Relaxed structures from a DFT study of a neutral Bi atom on Si's site in clean Si(001)-2×1, with its top layer of Ge

They can include metastable forms and reference structures, such as a clean host or a free molecule. Learned potentials proposed many of the starting structures, and made any amorphous part.

A slab (BiGe16H32Si207, net moment 1 μB), relaxed in r2SCAN+rVV10 with the first 64 atoms held:
256
Lattice="15.3748 0 0 0 15.3748 0 0 0 32.5" pbc="T T F"
H 1.133 1.922 6
H 2.711 1.922 6
H 4.977 1.922 6
H 6.554 1.922 6
H 8.82 1.922 6
H 10.398 1.922 6
H 12.664 1.922 6
H 14.242 1.922 6
H 1.133 5.766 6
H 2.711 5.766 6
H 4.977 5.766 6
H 6.554 5.766 6
H 8.82 5.766 6
H 10.398 5.766 6
H 12.664 5.766 6
H 14.242 5.766 6
H 1.133 9.609 6
H 2.711 9.609 6
H 4.977 9.609 6
H 6.554 9.609 6
H 8.82 9.609 6
H 10.398 9.609 6
H 12.664 9.609 6
H 14.242 9.609 6
H 1.133 13.453 6
H 2.711 13.453 6
H 4.977 13.453 6
H 6.554 13.453 6
H 8.82 13.453 6
H 10.398 13.453 6
H 12.664 13.453 6
H 14.242 13.453 6
Si 0 1.922 6.968
Si 3.844 1.922 6.968
Si 7.687 1.922 6.968
Si 11.531 1.922 6.968
Si 0 5.766 6.968
Si 3.844 5.766 6.968
Si 7.687 5.766 6.968
Si 11.531 5.766 6.968
Si 0 9.609 6.968
Si 3.844 9.609 6.968
Si 7.687 9.609 6.968
Si 11.531 9.609 6.968
Si 0 13.453 6.968
Si 3.844 13.453 6.968
Si 7.687 13.453 6.968
Si 11.531 13.453 6.968
Si 0 0 8.327
Si 3.844 0 8.327
Si 7.687 0 8.327
Si 11.531 0 8.327
Si 0 3.844 8.327
Si 3.844 3.844 8.327
Si 7.687 3.844 8.327
Si 11.531 3.844 8.327
Si 0 7.687 8.327
Si 3.844 7.687 8.327
Si 7.687 7.687 8.327
Si 11.531 7.687 8.327
Si 0 11.531 8.327
Si 3.844 11.531 8.327
Si 7.687 11.531 8.327
Si 11.531 11.531 8.327
Si 1.922 0 9.682
Si 5.766 0 9.686
Si 9.609 0 9.682
Si 13.453 0 9.683
Si 1.922 3.843 9.682
Si 5.765 3.843 9.687
Si 9.609 3.843 9.682
Si 13.453 3.843 9.687
Si 1.922 7.687 9.682
Si 5.766 7.687 9.687
Si 9.609 7.687 9.682
Si 13.453 7.687 9.687
Si 1.922 11.532 9.682
Si 5.765 11.532 9.687
Si 9.609 11.532 9.682
Si 13.453 11.532 9.687
Si 1.922 1.921 11.039
Si 5.766 1.921 11.048
Si 9.609 1.921 11.039
Si 13.453 1.918 11.044
Si 1.921 5.765 11.038
Si 5.766 5.765 11.048
Si 9.61 5.765 11.038
Si 13.453 5.766 11.047
Si 1.921 9.61 11.038
Si 5.766 9.609 11.048
Si 9.61 9.61 11.038
Si 13.453 9.609 11.047
Si 1.922 13.454 11.039
Si 5.766 13.454 11.048
Si 9.609 13.454 11.039
Si 13.453 13.456 11.044
Si 0.003 1.917 12.399
Si 3.839 1.92 12.403
Si 7.692 1.919 12.402
Si 11.528 1.917 12.399
Si 0.005 5.765 12.402
Si 3.838 5.765 12.402
Si 7.693 5.764 12.401
Si 11.526 5.765 12.402
Si 0.005 9.61 12.402
Si 3.838 9.611 12.402
Si 7.693 9.61 12.401
Si 11.526 9.61 12.402
Si 0.004 13.457 12.399
Si 3.839 13.455 12.403
Si 7.692 13.455 12.403
Si 11.528 13.458 12.399
Si 0.007 0 13.765
Si 3.833 0 13.766
Si 7.694 0 13.766
Si 11.519 0 13.766
Si 0.005 3.838 13.755
Si 3.837 3.842 13.76
Si 7.699 3.842 13.76
Si 11.531 3.838 13.754
Si 0.004 7.687 13.761
Si 3.829 7.688 13.759
Si 7.696 7.687 13.759
Si 11.522 7.688 13.761
Si 0.005 11.536 13.755
Si 3.837 11.533 13.761
Si 7.699 11.532 13.76
Si 11.531 11.537 13.754
Si 1.92 0 15.146
Si 5.763 0 15.108
Si 9.605 0 15.146
Si 13.45 0 15.106
Si 1.918 3.831 15.128
Si 5.769 3.839 15.102
Si 9.62 3.83 15.127
Si 13.456 3.842 15.104
Si 1.917 7.687 15.139
Si 5.762 7.687 15.096
Si 9.607 7.687 15.138
Si 13.45 7.687 15.106
Si 1.918 11.544 15.129
Si 5.769 11.536 15.103
Si 9.621 11.545 15.127
Si 13.456 11.533 15.104
Si 5.765 5.767 16.447
Si 5.765 9.608 16.448
Si 1.922 1.922 16.514
Si 5.765 1.922 16.462
Si 9.609 1.922 16.514
Si 13.453 1.922 16.458
Si 1.902 5.751 16.489
Si 9.629 5.75 16.488
Si 13.452 5.764 16.456
Si 1.903 9.624 16.489
Si 9.629 9.625 16.487
Si 13.452 9.611 16.457
Si 1.923 13.453 16.514
Si 5.766 13.453 16.462
Si 9.609 13.453 16.514
Si 13.454 13.453 16.458
Si 11.559 1.921 17.845
Si 15.348 1.924 17.845
Si 3.854 5.727 17.811
Si 7.677 5.723 17.808
Si 11.561 5.765 17.848
Si 15.343 5.761 17.846
Si 3.854 9.648 17.811
Si 11.561 9.61 17.848
Si 15.344 9.614 17.846
Si 7.678 9.651 17.808
Si 11.559 13.454 17.844
Si 15.347 13.451 17.845
Si 3.873 1.918 17.85
Si 7.658 1.921 17.85
Si 3.874 13.457 17.85
Si 7.658 13.454 17.85
Si 3.713 7.687 19.077
Si 7.854 7.687 19.061
Si 3.904 0 19.22
Si 7.659 0 19.214
Si 11.589 0 19.205
Si 15.351 0 19.2
Si 3.863 3.837 19.217
Si 7.633 3.838 19.223
Si 11.561 3.843 19.204
Si 15.313 3.843 19.211
Si 11.608 7.687 19.212
Si 15.324 7.687 19.2
Si 3.863 11.538 19.217
Si 7.634 11.537 19.223
Si 11.562 11.533 19.203
Si 15.314 11.533 19.211
Si 1.937 0 20.483
Si 9.629 -0.001 20.481
Si 1.899 3.839 20.487
Si 9.599 3.839 20.484
Si 1.883 7.687 20.504
Si 9.671 7.687 20.511
Si 1.899 11.537 20.487
Si 9.6 11.537 20.483
Si 13.478 0 20.64
Si 5.789 0 20.669
Si 5.74 3.793 20.664
Si 13.429 3.844 20.655
Bi 5.798 7.687 20.718
Si 13.476 7.688 20.659
Si 13.429 11.532 20.655
Si 5.74 11.581 20.664
Si 1.919 1.918 21.823
Si 9.611 1.919 21.821
Si 9.599 5.75 21.835
Si 1.923 5.755 21.83
Si 1.923 9.62 21.828
Si 9.6 9.626 21.832
Si 1.919 13.456 21.825
Si 9.612 13.455 21.823
Si 13.453 1.915 22.034
Si 13.454 5.765 22.047
Si 13.454 9.61 22.047
Si 13.454 13.461 22.035
Si 5.765 1.899 22.077
Si 5.765 13.476 22.078
Si 5.75 5.531 22.259
Si 5.751 9.844 22.259
Si 3.75 1.795 23.331
Si 11.463 1.785 23.304
Si 0.068 2.039 23.307
Si 7.779 2.049 23.328
Si 0.075 5.637 23.318
Si 11.454 5.888 23.314
Si 11.454 9.491 23.313
Si 0.076 9.734 23.317
Si 0.067 13.332 23.309
Si 7.779 13.324 23.329
Si 3.751 13.585 23.332
Si 11.464 13.592 23.306
Si 7.812 5.594 23.397
Si 3.711 5.862 23.39
Si 3.71 9.518 23.388
Si 7.813 9.78 23.396
Ge 8.64 -0.001 24.128
Ge 10.631 3.829 24.134
Ge 10.632 11.549 24.14
Ge 0.928 15.373 24.131
Ge 2.846 3.81 24.184
Ge 0.915 7.685 24.155
Ge 8.603 7.687 24.172
Ge 2.845 11.57 24.183
Ge 3.298 0.003 24.936
Ge 11.014 0.002 24.922
Ge 0.469 3.827 24.928
Ge 10.99 7.69 24.909
Ge 0.468 11.542 24.929
Ge 8.279 3.798 24.982
Ge 3.288 7.691 24.971
Ge 8.279 11.575 24.983

A slab (BiGe16H32Si207, net moment 1 μB), relaxed in r2SCAN+rVV10 with the first 64 atoms held:
256
Lattice="15.3748 0 0 0 15.3748 0 0 0 32.5" pbc="T T F"
H 1.133 1.922 6
H 2.711 1.922 6
H 4.977 1.922 6
H 6.554 1.922 6
H 8.82 1.922 6
H 10.398 1.922 6
H 12.664 1.922 6
H 14.242 1.922 6
H 1.133 5.766 6
H 2.711 5.766 6
H 4.977 5.766 6
H 6.554 5.766 6
H 8.82 5.766 6
H 10.398 5.766 6
H 12.664 5.766 6
H 14.242 5.766 6
H 1.133 9.609 6
H 2.711 9.609 6
H 4.977 9.609 6
H 6.554 9.609 6
H 8.82 9.609 6
H 10.398 9.609 6
H 12.664 9.609 6
H 14.242 9.609 6
H 1.133 13.453 6
H 2.711 13.453 6
H 4.977 13.453 6
H 6.554 13.453 6
H 8.82 13.453 6
H 10.398 13.453 6
H 12.664 13.453 6
H 14.242 13.453 6
Si 0 1.922 6.968
Si 3.844 1.922 6.968
Si 7.687 1.922 6.968
Si 11.531 1.922 6.968
Si 0 5.766 6.968
Si 3.844 5.766 6.968
Si 7.687 5.766 6.968
Si 11.531 5.766 6.968
Si 0 9.609 6.968
Si 3.844 9.609 6.968
Si 7.687 9.609 6.968
Si 11.531 9.609 6.968
Si 0 13.453 6.968
Si 3.844 13.453 6.968
Si 7.687 13.453 6.968
Si 11.531 13.453 6.968
Si 0 0 8.327
Si 3.844 0 8.327
Si 7.687 0 8.327
Si 11.531 0 8.327
Si 0 3.844 8.327
Si 3.844 3.844 8.327
Si 7.687 3.844 8.327
Si 11.531 3.844 8.327
Si 0 7.687 8.327
Si 3.844 7.687 8.327
Si 7.687 7.687 8.327
Si 11.531 7.687 8.327
Si 0 11.531 8.327
Si 3.844 11.531 8.327
Si 7.687 11.531 8.327
Si 11.531 11.531 8.327
Si 1.922 0 9.681
Si 5.766 0 9.687
Si 9.609 0 9.682
Si 13.453 0 9.683
Si 1.922 3.843 9.682
Si 5.765 3.843 9.688
Si 9.609 3.843 9.682
Si 13.453 3.843 9.687
Si 1.922 7.687 9.682
Si 5.766 7.687 9.687
Si 9.609 7.687 9.682
Si 13.453 7.687 9.686
Si 1.922 11.532 9.682
Si 5.765 11.532 9.688
Si 9.609 11.532 9.682
Si 13.453 11.532 9.687
Si 1.922 1.921 11.038
Si 5.766 1.921 11.048
Si 9.609 1.921 11.039
Si 13.453 1.918 11.044
Si 1.922 5.765 11.038
Si 5.766 5.765 11.048
Si 9.61 5.765 11.038
Si 13.453 5.766 11.047
Si 1.921 9.61 11.038
Si 5.765 9.609 11.048
Si 9.61 9.61 11.038
Si 13.453 9.609 11.047
Si 1.922 13.454 11.038
Si 5.766 13.454 11.048
Si 9.609 13.454 11.039
Si 13.453 13.457 11.044
Si 0.004 1.917 12.398
Si 3.838 1.92 12.403
Si 7.693 1.919 12.403
Si 11.528 1.917 12.399
Si 0.006 5.765 12.401
Si 3.837 5.765 12.402
Si 7.693 5.764 12.402
Si 11.526 5.765 12.402
Si 0.005 9.61 12.401
Si 3.837 9.611 12.402
Si 7.693 9.61 12.402
Si 11.526 9.611 12.402
Si 0.004 13.458 12.399
Si 3.838 13.455 12.403
Si 7.693 13.455 12.403
Si 11.527 13.458 12.399
Si 0.008 0 13.765
Si 3.833 0 13.766
Si 7.693 0 13.767
Si 11.519 0 13.766
Si 0.006 3.838 13.754
Si 3.837 3.842 13.76
Si 7.7 3.842 13.76
Si 11.531 3.838 13.755
Si 0.005 7.687 13.761
Si 3.83 7.688 13.76
Si 7.695 7.687 13.76
Si 11.52 7.688 13.76
Si 0.006 11.536 13.754
Si 3.836 11.533 13.76
Si 7.7 11.532 13.761
Si 11.531 11.537 13.755
Si 1.921 0 15.147
Si 5.761 0 15.109
Si 9.604 0 15.148
Si 13.451 0 15.104
Si 1.917 3.831 15.128
Si 5.769 3.84 15.101
Si 9.621 3.831 15.129
Si 13.457 3.841 15.103
Si 1.917 7.688 15.139
Si 5.761 7.688 15.098
Si 9.607 7.687 15.139
Si 13.449 7.687 15.103
Si 1.917 11.544 15.128
Si 5.769 11.535 15.101
Si 9.621 11.544 15.129
Si 13.457 11.533 15.103
Si 5.767 5.765 16.447
Si 5.767 9.61 16.448
Si 1.924 1.922 16.515
Si 5.766 1.924 16.461
Si 9.609 1.922 16.515
Si 13.453 1.921 16.457
Si 1.904 5.75 16.489
Si 9.626 5.751 16.49
Si 13.45 5.765 16.454
Si 1.904 9.625 16.49
Si 9.626 9.624 16.49
Si 13.45 9.61 16.455
Si 1.923 13.453 16.515
Si 5.766 13.451 16.46
Si 9.609 13.452 16.515
Si 13.453 13.454 16.456
Si 11.561 1.921 17.845
Si 15.347 1.922 17.844
Si 3.856 5.726 17.81
Si 7.676 5.727 17.813
Si 11.561 5.764 17.846
Si 15.342 5.762 17.844
Si 3.856 9.649 17.81
Si 7.676 9.649 17.813
Si 11.561 9.611 17.847
Si 15.342 9.613 17.844
Si 11.561 13.453 17.845
Si 15.347 13.454 17.844
Si 3.875 1.923 17.851
Si 7.657 1.925 17.85
Si 7.657 13.45 17.85
Si 3.875 13.452 17.851
Si 3.736 7.688 19.073
Si 7.854 7.687 19.072
Si 3.909 0 19.212
Si 7.659 0 19.206
Si 11.588 0 19.203
Si 15.346 0 19.205
Si 3.873 3.841 19.224
Si 7.636 3.84 19.226
Si 11.554 3.842 19.204
Si 15.308 3.843 19.206
Si 11.604 7.687 19.208
Si 15.326 7.687 19.202
Si 3.873 11.534 19.223
Si 7.636 11.535 19.226
Si 11.554 11.533 19.205
Si 15.308 11.533 19.206
Si 1.942 0.001 20.472
Si 9.625 -0.001 20.472
Si 1.895 3.841 20.476
Si 9.599 3.85 20.492
Si 1.899 7.687 20.489
Si 9.678 7.686 20.516
Si 1.895 11.534 20.475
Si 9.599 11.523 20.493
Si 13.471 0.001 20.648
Si 5.79 0 20.662
Si 5.749 3.807 20.677
Si 13.425 3.842 20.65
Bi 5.801 7.687 20.737
Si 13.47 7.688 20.654
Si 13.425 11.534 20.65
Si 5.749 11.567 20.677
Si 1.917 1.921 21.818
Si 9.607 1.917 21.814
Si 1.937 5.757 21.824
Si 9.554 5.755 21.847
Si 1.937 9.618 21.823
Si 9.554 9.616 21.846
Si 1.917 13.455 21.817
Si 9.607 13.457 21.817
Si 13.437 1.92 22.041
Si 13.457 5.766 22.041
Si 13.457 9.61 22.04
Si 13.437 13.457 22.042
Si 5.776 1.897 22.07
Si 5.775 13.477 22.07
Si 5.817 5.531 22.293
Si 5.816 9.844 22.292
Si 3.758 1.793 23.324
Si 11.443 1.788 23.313
Si 0.06 2.045 23.306
Si 7.78 2.058 23.336
Si 0.079 5.638 23.317
Si 11.45 5.811 23.3
Si 11.45 9.567 23.299
Si 0.079 9.737 23.316
Si 0.06 13.331 23.305
Si 7.779 13.315 23.337
Si 3.758 13.583 23.323
Si 11.446 13.591 23.315
Si 3.745 5.859 23.376
Si 3.744 9.515 23.375
Si 7.849 5.766 23.456
Si 7.848 9.604 23.455
Ge 0.928 0 24.124
Ge 8.639 -0.001 24.125
Ge 0.937 7.687 24.141
Ge 2.853 3.814 24.171
Ge 10.561 3.806 24.173
Ge 2.853 11.561 24.169
Ge 10.561 11.573 24.171
Ge 10.572 7.689 24.494
Ge 3.303 0 24.931
Ge 11.017 0.003 24.928
Ge 0.47 3.83 24.931
Ge 0.471 11.545 24.93
Ge 8.21 3.851 24.956
Ge 3.317 7.688 24.962
Ge 8.074 7.685 24.971
Ge 8.209 11.521 24.954

A slab (BiGe16H32Si207, net moment 1 μB), relaxed in r2SCAN+rVV10 with the first 64 atoms held:
256
Lattice="15.3748 0 0 0 15.3748 0 0 0 32.5" pbc="T T F"
H 1.133 1.922 6
H 2.711 1.922 6
H 4.977 1.922 6
H 6.554 1.922 6
H 8.82 1.922 6
H 10.398 1.922 6
H 12.664 1.922 6
H 14.242 1.922 6
H 1.133 5.766 6
H 2.711 5.766 6
H 4.977 5.766 6
H 6.554 5.766 6
H 8.82 5.766 6
H 10.398 5.766 6
H 12.664 5.766 6
H 14.242 5.766 6
H 1.133 9.609 6
H 2.711 9.609 6
H 4.977 9.609 6
H 6.554 9.609 6
H 8.82 9.609 6
H 10.398 9.609 6
H 12.664 9.609 6
H 14.242 9.609 6
H 1.133 13.453 6
H 2.711 13.453 6
H 4.977 13.453 6
H 6.554 13.453 6
H 8.82 13.453 6
H 10.398 13.453 6
H 12.664 13.453 6
H 14.242 13.453 6
Si 0 1.922 6.968
Si 3.844 1.922 6.968
Si 7.687 1.922 6.968
Si 11.531 1.922 6.968
Si 0 5.766 6.968
Si 3.844 5.766 6.968
Si 7.687 5.766 6.968
Si 11.531 5.766 6.968
Si 0 9.609 6.968
Si 3.844 9.609 6.968
Si 7.687 9.609 6.968
Si 11.531 9.609 6.968
Si 0 13.453 6.968
Si 3.844 13.453 6.968
Si 7.687 13.453 6.968
Si 11.531 13.453 6.968
Si 0 0 8.327
Si 3.844 0 8.327
Si 7.687 0 8.327
Si 11.531 0 8.327
Si 0 3.844 8.327
Si 3.844 3.844 8.327
Si 7.687 3.844 8.327
Si 11.531 3.844 8.327
Si 0 7.687 8.327
Si 3.844 7.687 8.327
Si 7.687 7.687 8.327
Si 11.531 7.687 8.327
Si 0 11.531 8.327
Si 3.844 11.531 8.327
Si 7.687 11.531 8.327
Si 11.531 11.531 8.327
Si 1.921 3.843 9.682
Si 5.765 3.842 9.688
Si 9.609 3.842 9.682
Si 13.454 3.843 9.687
Si 1.921 7.688 9.682
Si 5.766 7.689 9.688
Si 9.609 7.689 9.682
Si 13.454 7.688 9.687
Si 1.92 11.535 9.679
Si 5.766 11.533 9.688
Si 9.609 11.533 9.682
Si 13.455 11.535 9.685
Si 1.92 15.37 9.679
Si 5.766 15.373 9.688
Si 9.609 15.373 9.683
Si 13.455 15.371 9.685
Si 1.915 1.916 11.032
Si 5.765 1.92 11.049
Si 9.61 1.92 11.039
Si 13.46 1.916 11.042
Si 1.919 5.766 11.037
Si 5.762 5.766 11.047
Si 9.612 5.766 11.037
Si 13.456 5.766 11.048
Si 1.915 9.615 11.032
Si 5.765 9.611 11.049
Si 9.61 9.611 11.039
Si 13.46 9.615 11.042
Si 1.922 13.453 11.042
Si 9.609 13.453 11.043
Si 5.765 13.453 11.053
Si 13.454 13.453 11.052
Si 0.006 1.918 12.406
Si 3.828 1.907 12.391
Si 7.693 1.917 12.405
Si 11.534 1.908 12.391
Si 0.006 5.765 12.407
Si 3.834 5.766 12.401
Si 7.693 5.766 12.397
Si 11.528 5.766 12.401
Si 0.006 9.613 12.406
Si 3.828 9.624 12.391
Si 7.693 9.614 12.405
Si 11.535 9.624 12.391
Si 0.007 13.453 12.407
Si 3.838 13.453 12.408
Si 7.693 13.453 12.408
Si 11.525 13.453 12.408
Si 3.814 3.828 13.741
Si 11.547 3.828 13.741
Si 3.809 7.704 13.742
Si 11.542 7.703 13.741
Si 7.694 -0.001 13.771
Si 11.522 -0.001 13.769
Si 0.012 3.841 13.765
Si 7.7 3.847 13.758
Si 0.008 7.69 13.765
Si 7.694 7.685 13.757
Si 0.012 11.532 13.769
Si 3.834 11.533 13.769
Si 7.699 11.531 13.771
Si 11.528 11.533 13.769
Si 0.007 15.373 13.769
Si 3.829 15.373 13.769
Si 5.747 3.804 15.069
Si 9.635 3.804 15.109
Si 13.46 3.839 15.11
Si 5.741 7.728 15.069
Si 9.628 7.727 15.109
Si 13.454 7.692 15.11
Si 5.768 11.534 15.111
Si 9.614 11.535 15.149
Si 13.458 11.534 15.112
Si 5.761 15.371 15.111
Si 9.607 15.371 15.149
Si 13.452 15.372 15.111
Si 1.922 3.839 15.15
Si 1.915 7.692 15.151
Si 1.924 11.533 15.151
Si 1.918 15.372 15.151
Si 5.557 5.766 16.319
Si 9.814 5.767 16.378
Si 1.918 1.918 16.52
Si 5.753 1.916 16.471
Si 9.618 1.915 16.526
Si 13.457 1.918 16.463
Si 1.898 5.765 16.517
Si 13.479 5.766 16.458
Si 1.918 9.612 16.52
Si 5.755 9.616 16.473
Si 9.619 9.617 16.526
Si 13.457 9.612 16.464
Si 1.921 13.452 16.524
Si 5.764 13.453 16.47
Si 9.612 13.453 16.525
Si 13.454 13.453 16.467
Si 7.656 1.867 17.846
Si 7.659 9.667 17.848
Si 3.864 1.912 17.859
Si 11.568 1.911 17.855
Si 15.346 1.919 17.856
Si 3.821 5.767 17.874
Bi 7.655 5.767 17.878
Si 11.616 5.768 17.873
Si 15.346 5.763 17.864
Si 3.864 9.617 17.859
Si 11.568 9.617 17.856
Si 15.346 9.612 17.857
Si 3.871 13.454 17.858
Si 7.659 13.451 17.856
Si 11.562 13.454 17.857
Si 15.346 13.451 17.858
Si 3.869 3.831 19.218
Si 11.565 3.831 19.212
Si 15.314 3.837 19.222
Si 3.903 7.7 19.223
Si 11.598 7.701 19.221
Si 15.348 7.691 19.216
Si 3.869 11.536 19.222
Si 11.559 11.535 19.218
Si 15.312 11.531 19.222
Si 7.627 11.557 19.239
Si 7.658 15.349 19.23
Si 3.902 15.37 19.227
Si 11.591 15.371 19.224
Si 15.346 15.373 19.216
Si 7.628 3.623 19.389
Si 7.667 7.911 19.389
Si 1.936 -0.001 20.492
Si 9.628 0.001 20.496
Si 1.903 3.84 20.495
Si 9.636 3.821 20.544
Si 1.937 7.69 20.494
Si 1.901 11.532 20.493
Si 9.599 11.536 20.5
Si 9.673 7.717 20.552
Si 13.477 -0.001 20.668
Si 5.697 3.815 20.729
Si 13.43 3.838 20.672
Si 5.747 7.714 20.728
Si 13.481 7.689 20.672
Si 5.734 11.535 20.68
Si 13.428 11.53 20.669
Si 5.782 15.37 20.679
Si 1.924 1.918 21.834
Si 1.923 5.765 21.827
Si 9.602 5.766 21.846
Si 1.923 9.612 21.832
Si 1.915 13.453 21.831
Si 9.608 13.458 21.833
Si 9.632 1.898 21.87
Si 9.628 9.642 21.88
Si 5.749 1.892 22.107
Si 13.451 1.915 22.065
Si 5.768 5.765 22.085
Si 13.45 5.763 22.058
Si 5.746 9.637 22.107
Si 13.452 9.611 22.065
Si 5.759 13.453 22.076
Si 13.446 13.452 22.057
Si 0.079 2.048 23.321
Si 7.771 2.04 23.341
Si 0.078 5.638 23.316
Si 7.771 5.641 23.34
Si 3.755 5.89 23.33
Si 11.452 5.88 23.324
Si 0.078 9.738 23.323
Si 7.764 9.746 23.349
Si 0.069 13.325 23.32
Si 7.769 13.326 23.326
Si 3.75 13.579 23.333
Si 11.447 13.576 23.32
Si 3.746 1.774 23.356
Si 11.47 1.772 23.358
Si 3.744 9.493 23.354
Si 11.474 9.486 23.365
Ge 2.905 3.838 24.148
Ge 10.611 3.828 24.147
Ge 0.927 7.687 24.138
Ge 8.617 7.694 24.148
Ge 0.921 15.37 24.141
Ge 2.88 11.54 24.156
Ge 10.606 11.531 24.156
Ge 8.626 15.366 24.156
Ge 0.526 3.845 24.927
Ge 8.237 3.84 24.937
Ge 3.298 7.681 24.944
Ge 10.99 7.67 24.935
Ge 0.505 11.535 24.934
Ge 8.227 11.543 24.948
Ge 11.002 15.349 24.957
Ge 3.285 15.359 24.956
